First-principles data

SrMg2AlN3 (Pnnm), (010) surface / r2SCAN (remark: may be polar) / surface energy σ: 2.9 J/m²
Lu$_{3}$Y$_{4}$Pd$_{4}$ (#139), (001) surface plane / r2SCAN / surface energy σ: 1.0 J/m²